monoclinic HfO2(010) between TiN(001) electrodes with 7.5 more O per nm², added O atom (bonded to 4 Ti at 2.01 to 2.31 Å; 0.3 Å into the electrode from the electrode's outer plane) at O on N's site (0.3 Å into the electrode from the electrode's outer plane) in a stack by LAK ΔSCF on r2SCAN geometries (remark: atoms' shifts narrowly missed their lab check; one small model of the interface) => O 1s BE (vs. E_F, calibrated to one measured line) 530.20 eV
hydroxylated α-Al2O3(0001), with 15.3 bridging OH per nm², surface O atom (bonded to H and 2 Al, and to Al of the adsorbate; donating 2 H bonds to O; 0.1 Å above the adsorbate-free surface's top heavy atom) beside the adsorbed product of the step O-H* + AlH3(NEtMe2) → O-AlH2(NEtMe2)* + H2, coverage 0.73 per nm² by PBEsol ΔSCF on r2SCAN+rVV10 geometries (remark: its lab check passed, but had no case like this; the product may have lower forms) => E_B(O 1s) (adsorbate-free surface E_vac = 0, calibrated to one experimental line) 535.97 eV, O 1s chemical shift referenced to the substrate's own O 1s line 1.63 eV
hydroxylated hexagonal La2O3(0001), with 10.0 OH per nm², surface O atom (bonded to H and 2 La, and to Zn of the adsorbate; level with the adsorbate-free surface's top heavy atom; one of 3 alike) beside the adsorbed product of the step O-H* + ZnEt2 → O-ZnEt* + C2H6, coverage 0.83 per nm² by r2SCAN ΔSCF on r2SCAN+rVV10 geometries (remark: its lab check passed, but had no case like this; one of several forms of this termination; the surface is metastable, as it has a lower form; the product may have lower forms; a little less sure, as it converged slowly) => E_B(O 1s) (adsorbate-free surface E_vac = 0, calibrated to one experimental line) 534.94 eV
hydroxylated α-cristobalite SiO2(101) (single silanols, 4.9 OH/nm²), surface O atom (bonded to Si, and to Fe of the adsorbate; 0.3 Å below the adsorbate-free surface's top heavy atom) beside the adsorbed product of the step O-Fe(C5H5)* + H2O → O-Fe(OH)* + CpH (earlier: FeCp2 binds at O-H and loses Cp as CpH), adsorbed at an areal density of 0.61/nm² by HSE06 ΔSCF on r2SCAN+rVV10 geometries (remark: its lab check passed, but had no case like this; the product may have lower forms; less sure, as electrons probably drifted into a level that the hole pulls down) => E_B(O 1s) (adsorbate-free surface E_vac = 0, calibrated to one experimental line) 536.24 eV, O 1s chemical shift referenced to the substrate's own O 1s line -1.71 eV
metal-insulator-metal stack of monoclinic (010) ZrO2 with (001) TiN electrodes and an additional oxygen dose of 5.5 × 10¹⁴ atoms/cm², O atom (bonded to 1 Mg at 1.99 Å and 2 Zr at 2.00 to 2.05 Å; bonded to the added Mg; 4.2 Å into the monoclinic ZrO2(010) from the electrode's outer plane) at Mg on Zr's site (3.2 Å into the monoclinic ZrO2(010) from the electrode's outer plane) in a stack by LAK ΔSCF on r2SCAN geometries (remark: atoms' shifts narrowly missed their lab check; one small model of the interface; includes a wider rearrangement of the stack; the oxide's binding energies are probably too high) => O 1s BE (vs. E_F, calibrated to one measured line) 529.85 eV
bare GaAs(110), O atom (bonded to C, and to Ga of the surface) of intact adsorbed HCOOH, coverage 0.74 per nm² by HSE06 ΔSCF on r2SCAN+rVV10 geometries (remark: its lab check passed, but had no case like this; less sure, as electrons probably drifted into a level that the hole pulls down) => E_B(O 1s) (adsorbate-free surface E_vac = 0, calibrated to one experimental line) 537.96 eV
OH- and H-passivated Si(100)-2×1 (one of each per dimer, OH lining one side of the row and H the other), surface O atom (bonded to H and Si, and to Si of the adsorbate; donating an H bond to O; level with the adsorbate-free surface's top heavy atom) beside intact adsorbed SiCl2, adsorbed at an areal density of 0.85/nm² by PBEsol ΔSCF on r2SCAN+rVV10 geometries (remark: its lab check passed, but had no case like this; the surface is metastable, as it has a lower form; at best metastable, as a reacted form is lower) => E_B(O 1s) (adsorbate-free surface E_vac = 0, calibrated to one experimental line) 537.64 eV
m-phase HfO2(001) contacted on both sides by Ti3AlC(001), O atom (bonded to 3 Hf at 2.01 to 2.22 Å; 2.5 Å from the defect's centre; 4.9 Å into the monoclinic HfO2(001) from the electrode's outer plane) at F on O's site (2.7 Å into the monoclinic HfO2(001) from the electrode's outer plane) in a stack by PBEsol ΔSCF on r2SCAN geometries (remark: atoms' shifts narrowly missed their lab check; one small model of the interface; atoms move off their sites; the stack's own moments are left out; the oxide's binding energies are probably too high) => O 1s BE (vs. E_F, calibrated to one measured line) 531.38 eV